DFT results

r2SCAN+U gives silver metaniobate in R3̄, rhombohedral a density of 6.12 g/cm³ and an energy above competing phases of 11 meV/atom. Measurements on AgNbO3 (perovskite type) find a density of 6.782 g/cm³ (X-ray cell volume).